1. (10-10)-oriented Ti2Cu3Si surface [P63/mmc], slab thickness = 4.2 Å: HSE06 (remark: doubtful) work function 4.0 eV
2. SnSiAs2S2 [P1]: r2SCAN+D3(BJ) (remark: doubtful: the cell and its end members may not have kept one structure) energy of mixing from SiAsS and SnAsS in the P-1 structure 5.737 meV/atom
3. CaNb6Sn6 [P6/mmm]: PBEsol+DMFT largest lasting moment of a d shell in the paramagnet 0.103 μB, largest instantaneous moment of a d shell 1.740 μB
4. Pd2Te3 [R-3c], (10-11) surface, 5.8 Å film: HSE06 density of states within about 0.2 eV of the Fermi level 0.449 states/eV per atom
5. (010)-oriented Zr2PtGe surface [P21/m], slab thickness = 7.8 Å: MS0 work function 3.8 eV
6. RhCoAl2 [Fm-3m]: GGA-PBEsol (remark: without LO-TO splitting) top optical phonon 350 cm⁻¹
7. (100)-oriented MgFe4Sn6 surface [I-42m], slab thickness = 9.8 Å: GGA-PBEsol net moment 0.6 μB per atom
8. (110)-oriented half-Heusler HfRhAs surface, slab thickness = 8.5 Å: r2SCAN+SOC calculated band gap 0.0 eV
9. NiAuIn2 [P-3m1], (11-20) surface, 8.3 Å film: r²SCAN density of states within about 0.2 eV of the Fermi level 0.422 states/eV per atom
10. Heusler TiCo2Al [Fm-3m], Pb substituting for Al, 1 in 8: r2SCAN+rVV10 substitution energy 2.3 eV
11. PdAl [P213], Cu on the Al site (Cu_Al), sublattice concentration 1/16: GGA-PBEsol substitution energy 1.8 eV
12. (110)-oriented TiTaMo2 surface [P4mm], slab thickness = 6.7 Å: r²SCAN surface energy 2.7 J/m²
13. KRb3Cd2Cl4Br4 [Amm2]: PET-OMAD-S+D3(BJ) (machine-learned potential) highest zone-centre vibration of the computed cell 290.2 cm⁻¹, energy of mixing from Rb2CdCl2Br2 and K2CdCl2Br2 in the I4/mmm structure 0.562 meV/atom
14. (110)-oriented Ca4Mg surface [I4/m], slab thickness = 6.8 Å: HSE06 density of states within about 0.2 eV of the Fermi level 0.976 states/eV per atom
15. (110)-oriented Ga2SiSe surface [I-42d], slab thickness = 10.0 Å: r²SCAN ionization potential 5.2 eV
16. Ba2AgCu [P-1]: r2SCAN+SOC density of states within about 0.4 eV of the Fermi level 0.714 states/eV per atom
17. (010)-oriented Na2AuCoO4 surface [Amm2], slab thickness = 9.0 Å: HISS (remark: not the ground state) net moment 0.2 μB per atom
18. (100)-oriented LaPtGa2 surface [Cmcm], slab thickness = 8.7 Å: r2SCAN+SOC density of states within about 0.2 eV of the Fermi level 0.613 states/eV per atom
19. SnSCNF [Pnma]: rev-vdW-DF2 volume 19 Å³ per atom
20. Al3GaSbAs3 [R3m]: GGA-PBEsol volume 24 Å³ per atom
21. (11-20)-oriented CoAg3Al3 surface [R3m], slab thickness = 4.3 Å: GGA-PBEsol largest spin moment on one atom 1.525 μB
22. ZrTiSi [P4/nmm]: r²SCAN lattice constant a 3.797 Å, lattice constant c 7.339 Å
23. V9S8 [P1], neutral vanadium monovacancy (v_V) (site 9 of 9), 34-atom cell, V-rich growth conditions: TM (remark: doubtful: it includes the strain energy of another functional's geometry) defect formation energy 2.2 eV
24. Ti5C4O [Immm], (001) surface, 22.8 Å film: r²SCAN work function 3.5 eV